* tetragonal Li2V2Os2SnPb in P-4m2, #115: LDA (VWN) (remark: doubtful: it includes the strain energy of another functional's geometry) energy of mixing from LiVOsSn and LiVOsPb in the F-43m structure 0.056 meV/atom